DFT results

## ceria (CeO₂), Gd_Ce
DFT-HSE06 results
Gd–O nearest-neighbour bond length for charge -1: 2.40 Å
off-centre displacement of the Gd atom at charge -1: 0.00 Å